r2SCAN+D3(BJ)-ATM gives Hf₂H₄Se₃S (Cm, #8) a formation enthalpy of -0.96 eV per atom.
vdW-DF gives Ta₃RuCd₂ (P4/mmm, #123) a formation enthalpy of 0.11 eV per atom.
PET-OMAD-S (machine-learned potential) predicts that ZnTaPt2 (Pmm2) has a formation enthalpy of -0.55 eV per atom.
r2SCAN-L gives Ga₃AlN₃As (P3m1, #156) a formation enthalpy of -0.46 eV per atom.
r2SCAN+D3(BJ) predicts that BiSbO4 (I41/a) has a formation enthalpy of -1.43 eV per atom.
vdW-DF-cx predicts that GaAl4PSb4 (R3m) (remark: doubtful: it includes the strain energy of another functional's geometry) has a formation enthalpy of -0.16 eV per atom.
AM05 predicts that Ta₃Al₅ (Fmm2, #42) has a formation enthalpy of -0.11 eV per atom.
r2SCAN+D4 gives InGa3As2Sb2 (Amm2) a formation enthalpy of -0.27 eV per atom.